DFT results

ReMoTe4 (P-6m2), at 2 GPa
functional: rVV10
net moment: 0.09 μB per atom

ThFe2 (Fd-3m), on the lattice of ThOs2
functional: DFT (LDA)
net moment: 1.08 μB per atom

VLi2P2O8 (Cc)
functional: PBE+U
net moment: 0.08 μB per atom

Cu3Ni6LaMg2 (P6_3/mmc)
functional: DFT (PBE)
net moment: 0.00 μB per atom

Cr2TiNa2O7 (Fmmm)
functional: PBE+U
net moment: 0.33 μB per atom

WTi2VO8 (Pmmm)
functional: DFT (PBE)
net moment: 0.17 μB per atom

FePt3 (P4/mmm)
functional: DFT (PBEsol)
net moment: 0.00 μB per atom
experiment: FePt3 (disordered, Fm-3m): saturation moment per atom 1 μB (disordered by plastic deformation, 24.9 at.% Fe)

Co2PdNi (P21/m)
functional: DFT (r2SCAN)
net moment: 1.22 μB per atom

V2TiHfO8 (Imm2), +1.6% biaxial strain in the (001) plane
functional: hybrid DFT (HSE06)
net moment: 0.17 μB per atom

CsNiSn3O8 (Cm)
functional: PBE+U
net moment: 0.08 μB per atom

Al3CrO6 (R3)
functional: PBE+U
net moment: 0.30 μB per atom

RhVHf2 (P4/mmm), P4/mmm order with 67% unlike pairs
functional: DFT (PBEsol)
net moment: 0.43 μB per atom